Computed values

1. monoclinic ZrO2 (space group P21/c): an optimally tuned hybrid (PBE-based) tuned share of exact exchange at short range 24.4 %, spread of the Wannier function that it's tuned on 1.11 Å²
2. tetragonal InSb$_{2}$P$_{3}$S$_{12}$ (space group I$\bar{4}$): DD-r2SCANH with spin-orbit coupling excess of the least direct gap over the band gap by DD-r2SCANH 0.12 eV
3. monoclinic MgTi$_{2}$N$_{3}$ (space group C2/m), (10$\bar{1}$) face: r²SCAN work function 2.9 eV
4. MnP-type palladium monosilicide (space group Pnma): r²SCAN formation energy -0.5 eV/atom [measured: formation enthalpy -54 kJ/mol]
5. orthorhombic GeO$_{2}$ (germanium dioxide) (space group Pbcn), (110) face: r²SCAN ionization potential 7.8 eV
6. monoclinic AlV$_{3}$O$_{6}$F$_{2}$ (space group Cm): r2SCAN+U (remark: the magnetic order is undecided) largest atomic moment 1.18 μB, magnetisation 0.34 T, size of the spin polarisation at Fermi level 100 %, lead of parallel spins over the best other order 0.0 meV per magnetic atom
7. orthorhombic Nb$_{3}$Ag (space group Cmmm): r²SCAN calculated band gap 0.0 eV [measured: Nb3Ag (phase not stated): band gap 0 eV (a metal, no gap)]
8. tetragonal MnAlSi (space group P4/nmm): HSE least vertical distance from the electrons' band to the next, near its edge, in HSE06, up to 5 eV 0.65 eV
9. Mo2O5F2 (space group Fmm2): r²SCAN bulk modulus 39 GPa
10. tetragonal CaBeO$_{2}$ (space group I$\bar{4}$2d): r²SCAN calculated band gap 5.5 eV
11. L12 CrNi$_{3}$ (space group Pm$\bar{3}$m): r²SCAN volume 11 Å³/atom
12. triclinic Bi$_{2}$NOF$_{11}$ (space group P1): r2SCAN+rVV10 bulk modulus 21 GPa
13. hexagonal CoTe (cobalt(II) telluride) (space group P6$_{3}$/mmc): r²SCAN magnetic moment 0.0 μB/atom
14. Na3Sm5Rh5Ta3O24 (space group P21/m): r²SCAN (remark: without LO-TO splitting) highest zone-center phonon 926 cm-1
15. rhombohedral SrBeSiO(BO$_{3}$)$_{2}$ (space group R3): r²SCAN formation energy -2.9 eV/atom
16. iron vanadate-II, (011) face: r2SCAN+U surface energy 0.6 J/m2
17. orthorhombic BiCuS$_{2}$ (space group Pnma): HSE calculated band gap 1.3 eV [measured: band gap 1.65 eV (approximate value)]
18. monoclinic Nb$_{3}$V$_{3}$O$_{8}$ (space group P2/m): r2SCAN+U magnetic moment 0.0 μB/atom
19. rhombohedral Bi$_{3}$Mn$_{4}$InO$_{14}$ (space group R32): r2SCAN+U largest atomic moment 2.69 μB, magnetisation 0.00 T, lead of parallel spins over the best other order -7 meV per magnetic atom
20. Ta2WOs (space group Fm-3m): G0W0@r2SCAN lifetime of electrons at 2 eV by G0W0 15.3 fs, inelastic mean free path of electrons at 2 eV by G0W0 7.5 nm, inelastic mean free path of electrons at 5 eV by G0W0 1.3 nm, lifetime of holes at 2 eV by G0W0 14.5 fs, inelastic mean free path of holes at 2 eV by G0W0 6.7 nm
21. monoclinic IrP$_{2}$ (iridium diphosphide) (space group P2$_{1}$/c), carriers: holes, per-atom: 0.1: r²SCAN superconducting temperature with 0.1 holes per atom in r2SCAN 13.6 K, superconducting temperature by anisotropic theory with 0.1 holes per atom in r2SCAN 15.8 K, electron-phonon coupling λ with 0.1 holes per atom in r2SCAN 0.84, logarithmic mean energy of the phonons that couple with 0.1 holes per atom in r2SCAN 23.5 meV
22. tetragonal Cu$_{3}$Ga$_{5}$Al$_{3}$ (space group I4mm): r²SCAN formation energy 0.0 eV/atom
23. Li8ZrW6N12 (space group P-31m): HSE calculated band gap 1.1 eV
24. Ca2RhO4 (space group Cmce): r2SCAN, from the optical spectrum plasma energy of the free electrons 2.22 eV
25. orthorhombic RbAg$_{3}$Au$_{2}$ (space group Cmcm): r²SCAN density 9.24 g/cm³, energy above competing phases 72 meV/atom, cohesive energy 2.78 eV/atom, states at Fermi level 0.21 per eV per atom
26. rhombohedral Ca$_{3}$N$_{2}$ (calcium nitride) (space group R$\bar{3}$c): r²SCAN bulk modulus 77 GPa
27. trigonal LuSi$_{3}$O (space group P$\bar{3}$m1), temperature: 300: r2SCAN+rVV10 lattice thermal conductivity along c at 300 K by the Boltzmann equation in r2SCAN 6.99 W/(m K)
28. monoclinic LiAl$_{4}$O$_{5}$(OH)$_{3}$ (space group Pm): r²SCAN magnetic moment 0.0 μB/atom
29. monoclinic MgGe$_{4}$S$_{2}$ (space group P2/m): HSE06+D3 magnetic moment 0.0 μB/atom
30. WMo2Tc3Al (space group P4/mmm): the Boltzmann equation for a metal (r2SCAN, scaled by Ziman's formula, with PBEsol's spin-orbit correction) phonon-limited resistivity at 77 K by Ziman's formula in r2SCAN, with any correction for spin-orbit coupling 2.52 μΩ cm
31. cubic Be$_{3}$WN$_{4}$ (space group P$\bar{4}$3m): HSE calculated band gap 4.5 eV
32. triclinic Mg$_{3}$Cd$_{5}$Sb$_{8}$ (space group P1), temperature: 300: derived from AMSET without the carriers' screening of phonons (r2SCAN's bands fitted to HSE06's, with spin-orbit coupling), and from the phonons' Boltzmann equation (r2SCAN+rVV10) peak figure of merit with holes at 900 K for the lattice scaled from 300 K 1.54